{"formula": "GeSi5N8", "sg": "Pm", "case": "-1.5% biaxial strain in the (001) plane", "xc": "MACE-MPA-0 (machine-learned potential)", "energy relative to the unstrained cell [meV/atom]": 6.787, "mean in-plane stress, positive in tension [GPa]": -6.838}
{"formula": "ordered Ge0.5Si0.5O2", "sg": "Cmmm, No. 65", "case": "+2.4% uniaxial strain parallel to [001]", "xc": "PBEsol", "energy relative to the unstrained cell [meV/atom]": 7.141, "uniaxial stress, positive in tension [GPa]": 11.09}
{"formula": "eulytine (bismuth orthosilicate)", "case": "-1.6% uniaxial strain parallel to [001]", "xc": "PBEsol", "energy relative to the unstrained cell [meV/atom]": 1.792, "uniaxial stress, positive in tension [GPa]": -2.240}
{"formula": "ordered Ga0.5Al0.5Sb", "sg": "Cm, No. 8", "case": "+1.5% uniaxial strain parallel to [010]", "xc": "PBE", "energy relative to the unstrained cell [meV/atom]": 1.447, "uniaxial stress, positive in tension [GPa]": 1.107}
{"formula": "titanium dioxide(B)", "case": "-1.5% uniaxial strain parallel to [010]", "xc": "PET-MAD-S 1.6 (machine-learned potential)", "energy relative to the unstrained cell [meV/atom]": 1.920, "uniaxial stress, positive in tension [GPa]": -3.465}
{"formula": "Sn2Ge3Se3Te2", "sg": "R3m, No. 160", "case": "+2.4% uniaxial strain parallel to [010]", "xc": "PET-OMAD-S (machine-learned potential)", "energy relative to the unstrained cell [meV/atom]": 1.934, "uniaxial stress, positive in tension [GPa]": 1.046}
{"formula": "RuIrCu6Al8", "sg": "Cmmm, No. 65", "case": "[100] axis strained by +1%, remaining dimensions unchanged", "xc": "MACE-MPA-0 (machine-learned potential)", "energy relative to the unstrained cell [meV/atom]": 0.754, "uniaxial stress, positive in tension [GPa]": 1.789}
{"formula": "A7 antimony", "case": "+2.25% equibiaxial strain in (11-20), other strain components zero", "xc": "PET-MAD-S 1.6 (machine-learned potential)", "energy relative to the unstrained cell [meV/atom]": 7.306, "mean in-plane stress, positive in tension [GPa]": 1.603}
{"formula": "ordered Cd0.5Hg0.5Se", "sg": "P-4m2, No. 115", "case": "-4.5% equibiaxial strain in (001), other strain components zero", "xc": "LDA", "energy relative to the unstrained cell [meV/atom]": 48.23, "mean in-plane stress, positive in tension [GPa]": -6.720}
{"formula": "InGa2AlO6", "sg": "R3, No. 146", "case": "+1.5% uniaxial strain parallel to [1-100]", "xc": "PBEsol", "energy relative to the unstrained cell [meV/atom]": 1.713, "uniaxial stress, positive in tension [GPa]": 3.747}
{"formula": "RuSbAs", "sg": "Pmn21, No. 31", "case": "+2% equibiaxial strain in (010), other strain components zero", "xc": "PET-OMat-S (machine-learned potential)", "energy relative to the unstrained cell [meV/atom]": 12.70, "mean in-plane stress, positive in tension [GPa]": 4.913}
{"formula": "OsGe", "sg": "P213, No. 198", "case": "(111) in-plane biaxial strain of -0.8%", "xc": "PBEsol", "energy relative to the unstrained cell [meV/atom]": 2.500, "mean in-plane stress, positive in tension [GPa]": -3.486}